DFT results

Task: estimate the r2SCAN+D3(BJ) result for ordered BeTe0.75S0.25 (space group Pm).
Answer: energy of formation -0.49 eV per atom

Q: What does GGA-PBEsol give for Ga2AgPd2Sc (space group P-3m1)?
A: The density of states within about 0.2 eV of the Fermi level is 0.424 states/eV per atom, the shear modulus (Hill average) is 40.69 GPa, the Young's modulus (Hill average) is 110.3 GPa, the elastic constant C11 is 228.5 GPa, the elastic constant C12 is 116.6 GPa and the elastic constant C13 is 89.15 GPa.

Task: estimate the GGA-PBEsol result for KLiSO4 (space group I-4) (remark: doubtful).
Answer: hole mass (harmonic mean over directions) 7.591 m_e

Task: estimate the DFT-LDA result for Zn5Zr (space group Cmmm) (remark: doubtful: it includes the strain energy of another functional's geometry).
Answer: energy of formation -0.17 eV per atom

Task: estimate the HSE result for ZnNiPtCd (space group I-4m2).
Answer: density of states within about 0.2 eV of the Fermi level 0.256 states/eV per atom and mean Fermi velocity 10.11 10⁵ m/s

Task: estimate the r²SCAN result for ordered Hf0.75Zr0.25O2 (space group P-43m).
Answer: energy of formation -3.73 eV per atom

Task: estimate the PET-OMat-S (machine-learned potential) result for WV3Si2C2 (space group P3m1).
Answer: elastic constant C44 162.5 GPa, Poisson's ratio (Hill average) 0.261, longitudinal speed of sound in a polycrystal 7.056 km/s, transverse speed of sound in a polycrystal 4.011 km/s and elastic Debye temperature 583.5 K

Task: estimate the r²SCAN result for AgCsAsCl6 (space group C2).
Answer: energy of formation -1.02 eV per atom